DFT results

formula, space group, case, theory, remark, result
amorphous In-Ga-Zn-O (In:Ga:Zn = 3:1:1), -, O atom (of those within 4 Å) whose 1s level changes most at interstitial H (charge -1), r2SCAN ΔSCF, not checked against measurements; a learned potential made the glass; some sites aren't minima in HSE06; some sites include a lasting rearrangement of the glass; most sites probably have a lower form, "O 1s binding energy shift scatter (1σ, 32 sites) 0.40 eV"
Zr on Mo's site beside O on S's site in free-standing monolayer 2H-MoS2, -, -, hybrid DFT (HSE06), "such sites, shapes and spins missed their lab check", "Bader partial charge on the O atom, cell charge -2 -1.15 e"
bare Pt(111) slab, -, "Si atom (in C3H9Si; bonded to 3 C, and to Pt of the surface) of reacted SiHMe3 (split into C3H9Si (on Pt) and H (on Pt)), adsorption density 0.94 nm⁻²", r2SCAN+rVV10, other products may be lower, Si–C bond length 1.87 Å; bond length between adsorbate Si and surface Pt 2.37 Å; vertical distance above the highest heavy atom of the adsorbate-free surface 2.6 Å
amorphous In-Zn oxide (In:Zn = 1:5), -, "Zn atom (bonded to 4 O; 2.72 Å from the defect) at interstitial H (charge -1; as H on metal; nearest metals Zn at 1.7 Å, Zn at 1.8 Å, Zn at 2.2 Å, Zn at 2.7 Å and Zn at 2.7 Å)", HSE06 on r2SCAN geometries, such values missed their lab check; a learned potential made the glass; usually not the lowest form at this charge, C_Q(⁶⁷Zn) 45.1 MHz
an intermediate of the gas-phase abstraction WO2Cl2 + GeH3 → WO2Cl + GeH3Cl, -, "doublet, with both the old and the new bonds, off the path", r2SCAN-D4//ωB97X-D3(BJ), not checked against measurements; strong spin-orbit coupling is left out, enthalpy relative to the separated reactants at 298 K -1.1 kJ/mol
(111) surface of iridium with 25% of its fcc hollows occupied by oxygen in a 2×2 superstructure, -, "Si atom (bonded to 2 C and 2 Cl) of intact adsorbed SiMe2Cl2, adsorption density 0.98 nm⁻²", RPBE ΔSCF on r2SCAN+rVV10 geometries, "its lab check passed, but had no case like this; at best metastable, as a reacted form is lower", Si 2p3/2 core-level binding energy relative to E_F (calibrated against one experimental peak) 101.62 eV
1T-HfS2, -, Gd replacing Hf, DD-RSH-CAM + a hydrogenic model with r2SCAN's band mass, this method missed its lab check; 4f levels left out, ε(0/−) − E_v 0.03 eV; E_c − ε(0/−) 2.04 eV
"solution-phase oxidation by HO2⁻ of the Si–Si linkage in Si(OH)3–SiH(SiH3)2 (a cluster mimicking silicon, with water as solvent)", -, "3 more waters included explicitly, 1 mol dm⁻³ etchant, oxidation proceeds stepwise", ωB97M-V/SMD//B3LYP-D4, this method missed its lab check, "gas-phase electronic term ΔE‡_gas of the Gibbs energy of activation at 25 °C -0.5 kJ/mol; implicit-solvent correction to the activation free energy at 25 °C 31.3 kJ/mol; zero-point energy contribution to the Gibbs free energy of activation at 25 °C -1.4 kJ/mol; thermal enthalpy component of the free energy barrier at 25 °C -3.0 kJ/mol; entropic component of the activation free energy (−TΔS, 25 °C) 8.9 kJ/mol"
S diffusion along the Σ11 (332)[1-10] symmetric tilt grain boundary in fcc Cu, -, -, DFT (r2SCAN), this method missed its lab check, Q ∥ [1-10] (incl. any defect formation) 0.63 eV; Q ∥ [11-3] (incl. any defect formation) 1.30 eV; activation energy in the easiest direction minus the bulk value -0.84 eV; activation energy of the triple product sδD_gb minus that of bulk diffusion (easiest direction) -1.52 eV
BP, "F-43m, #216", "cleavage along the (100) plane, complementary P- and B-terminated surfaces, initial interplanar distance 1.13 Å at the cleavage plane", DFT (r2SCAN), -, maximum local magnetic moment at a rigid opening of 1.4 Å 0.30 μB; maximum local magnetic moment at a rigid opening of 1.9 Å 0.47 μB; maximum local magnetic moment at a rigid opening of 2.6 Å 0.53 μB; maximum local magnetic moment at a rigid opening of 3.6 Å 0.55 μB
Al(C2H5)F adsorbed on Al-terminated Ni2Al3(10-11), -, -, r2SCAN+rVV10//rev-vdW-DF2, the same calculation in rev-vdW-DF2 missed its lab check, "formation energy (reference phases: Al(s), CH4(g), HF(g), H2(g)) -1.15 eV"
reaction SiH2(NH2)2 + H2O2 → SiH(OH)(NH2)2 + H2O in aqueous solution, -, "non-ionized species at 1 mol·L⁻¹ in pure water, solvent not modeled explicitly", r2SCAN-D4/SMD//B3LYP-D4, checked against only a few measurements, change in Gibbs energy on reaction at 25 °C -444.1 kJ/mol
GaAs, -, "Si–Ga defect pair (Si_As–Ga_As), charge +1, spin 1, about Cs symmetry, nucleus: Ga with 3 As at 2.42 to 2.45 Å and 1 Ga at 2.55 Å, 2.55 Å from the atom with the most spin, mean of 2 alike", DD-PBE0 on HSE06 geometries, the ground state is unsure; the isotropic part lacks core polarization, isotropic hyperfine parameter a(⁶⁹Ga) 51.7 MHz; ⁶⁹Ga anisotropic hyperfine parameter b (A∥ = a + 2b) 25.8 MHz
polar Pca2_1 Hf0.5Zr0.5O2(001) slab between the O faces of two IrO2(100) electrodes shorted together, -, "8 cation planes thick, ordered alloy, rutile IrO2 strained to fit the film, abrupt single-domain model, polarization counted from cubic fluorite, with 1 O added for each outermost cation at its top interface", TASK on r2SCAN+rVV10 geometries, "not checked against measurements; carriers spilled into the film in r2SCAN+rVV10, so barriers and fields reflect a pinned band edge, not the interface", "ΔΦ_Bn (mean of top and bottom interfaces, up minus down polarization) 1.71 eV"
(OH + H)/Si(100)-(2×1) with one pair on every dimer and all pairs oriented alike along the row, -, "band of the symmetric Hf-Cl stretch of Cl bonded to Hf (mixed with the motion of the slab's own bonds; one mode per cell) at the reacting site after the step O-H* + O-HfCl3* → (O)2HfCl2* + HCl (earlier: HfCl4 binds at O-H and loses Cl as HCl), simulation cell of 1.2 nm²", DFT-PBEsol, "not checked against measurements; the product may have lower forms; less sure, as it couples to atoms that were held", IR intensity per cell from the dynamic dipole normal to the surface 17 km/mol
pre-reactive complex for gas-phase ligand exchange between MoCl5 and In(CH3)3 to form Mo(CH3)Cl4 and In(CH3)2Cl, -, spin doublet, ωB97M-V//ωB97X-D3(BJ), not checked against measurements, enthalpy relative to the separated reactants at 298 K -27.5 kJ/mol